## O_i near the a-Al₂O₃/a-InGaZnO₄ interface, distance to interface 1 = 4.4 Å, in a-InGaZnO₄, CN(O) = 2 at q = +2, CN(Ga) = 2 and CN(Zn) = 1 at q = -2, EF - E_VBM(a-InGaZnO₄) = 0, μ referenced to O₂ molecules
HSE06 results
remark: one site in one model; the defect moves or rebonds away from this site; not checked against measurements
formation energy (charge 0): 0.67 eV

## C-type Y₂O₃, substitutional Fe impurity at the Y site, Y site with O coordination number 6 and average bond distance 2.28 Å, supercell moment 4 μB for charge +1, 5 μB for charge 0
r2SCAN results
remark: such energies were too low in their lab check
vertical emission energy if radiative (electron capture at charge +1): 2.54 eV

## Ga-site vacancy close to the interface of SiO₂ on the polar Al₀.₂₅Ga₀.₇₅N faces, IF 1, metal-face (0001) Al₀.₂₅Ga₀.₇₅N against SiO₂, depth 3.2 Å in Al₀.₂₅Ga₀.₇₅N, NN: 4 N
HISS results
remark: one site in one model; the same calculation in HSE06 missed its lab check
effective correlation energy U (charge -1): 0.41 eV

## quartz (SiO₂) [P3₂21], substitutional Tc impurity at the Si site, charge 0, spin 1/2, about C2 symmetry, nucleus: O with 2 Si at 1.61 Å, 3.95 Å from the atom with the most spin, mean of 2 alike
r2SCAN on HSE06 geometries results
remark: the ground state is unsure
quadrupole coupling eQVzz/h of ¹⁷O: -5.13 MHz
net spin on the atom (in its Voronoi cell): 0.002 electrons